First-principles data

crystal & space group & method & average volume per atom [A^3/atom] \\
\hline
cesium strontium antimonide (CsSrSb) & P4/nmm & r2SCAN+rVV10 & 47.2 \\